Ti2PBi in P6_3/mmc, C(P) defect, 1 out of 8 by HSE06 => DOS near EF (about ±0.4 eV) 0.417 states/eV per atom